Calculated properties

Crystal; Space group; System; Method; Bulk modulus [GPa]
CrNi6Si; P4/mmm, tetragonal; no spin; DFT (r2SCAN); 245